Computed values

Within r2SCAN+SOC, YTaGe [P4/nmm, No. 129] is found to have a near-Fermi-level density of states (DOS, window half-width ≈ 0.2 eV) of 0.925 states/eV per atom.